Calculated properties

crystal, symmetry, case, theory, remark, result
monoclinic ZrHf2GeSi2N8, #5, -, vdW-DF-cx, doubtful, hole eff. mass (directional harmonic avg.) 1.387 m₀
Heusler Pd2MnGe, -, -, DFT (PBEsol), -, DOS within ~0.2 eV of EF 0.492 states/eV per atom; Fermi velocity averaged over the Fermi surface 5.666 10⁵ m/s; near-EF spin polarization -11.03 %; largest local spin magnetic moment μ_spin 3.764 μ_B
ZrSiC2, P3m1, -, DFT (PBEsol), doubtful, CBM effective mass 0.59 m₀
GaTe, -, "two-dimensional (2D) nanosheet, in-plane uniaxial ε = +3%, ⊥ shortest lattice translation", HSE06@PBE, -, conduction band minimum below the vacuum level 3.8 eV